Computed values

crystal & symmetry & functional & energy of formation [eV/atom] \\
\hline
SrBaSi4O4N4 & #1 & DFT (r2SCAN) & -2.29 \\